Formula  Symmetry  Case  Functional  Result
Ni1 Se6 V2  No. 12  -  r²SCAN+rVV10  formation energy -0.61 eV/atom
ScSb  P63/mmc  started as NiAs type  vdW-DF2  longitudinal speed of sound in a polycrystal 4.620 km/s; transverse speed of sound in a polycrystal 2.719 km/s; elastic Debye temperature 294.7 K
Co3 Ir3 W2  No. 187  -  r2SCAN meta-GGA  net magnetic moment 0.45 μB/atom
TiSn2S6  R-3  -  r²SCAN+rVV10  calculated smallest direct gap 0.695 eV
Cs2 Ge1 Mg1 S4  No. 121  -  PET-MAD-S 1.6 (machine-learned potential)  formation energy -1.22 eV/atom
Ag3 F7 Ni2  No. 139  at 16 GPa  HSE06 hybrid DFT  largest spin moment on one atom 1.790 μB
CsInAs  C2/m  -  DFT (PBEsol)  lowest optical phonon at the zone centre (negative if imaginary) 48.77 cm⁻¹
La1 Lu1 O9 Y4  No. 8  -  r2SCAN meta-GGA  formation energy -3.84 eV/atom